| compound | space group | case | functional | result |
|---|---|---|---|---|
| orthorhombic ordered YSBr0.5I0.5 | Pmm2 | - | r2SCAN0 | theoretical band gap Eg 4.6 eV |
| trigonal ordered Sc0.25Al0.75N | P3m1 | -0.5% biaxial strain in the (0001) plane | DFT-r2SCAN | strain perpendicular to the (0001) plane 0.362 % |
| hexagonal Ni3In | P63/mmc | -1.6% uniaxial strain along [1-100] | PET-OMat-S (machine-learned potential) | energy relative to the unstrained structure 1.459 meV atom⁻¹; uniaxial stress σ (positive in tension) -2.256 GPa |
| cubic Hf4C | Pm-3m | - | MACE-MPA-0 (machine-learned potential) | volume per atom 19 Å³/atom |
| monoclinic Ge3Si6C | Cm | -3% uniaxial strain along [001] | DFT-r2SCAN | longest center-to-vertex distance in the C coordination polyhedron 2.166 Å; mean lateral strain ε_lat 0.544 % |
| orthorhombic TaRh2 | Cmmm | +1.6% biaxial strain in the (001) plane | DFT-r2SCAN | N(E) within ~0.2 eV of EF 0.431 states/eV per atom; energy relative to the unstrained structure 8.584 meV atom⁻¹; average in-plane normal stress (+ tensile, − compressive) 5.771 GPa |
| BaLu2Se4 | Fd-3m | - | r2SCAN+D3(BJ)-ATM | heat of formation -2.1 eV atom⁻¹ |
| NiAlGa | Amm2 | - | DFT-r2SCAN | volume per atom 15 Å³/atom |
| La3YO | Pm-3m | - | SCAN+rVV10 | N(E) within ~0.2 eV of EF 0.764 states/eV per atom |
| orthorhombic Au2Ag2In3Sn5 | Fmm2 | - | WC | volume per atom 25 Å³/atom |
| MgCdZn2S4 | Cm | - | DFT-r2SCAN | static k value 8 |
| cubic MgCuP | F-43m | - | GW (G0W0@r2SCAN) | theoretical Eg^dir 1.197 eV |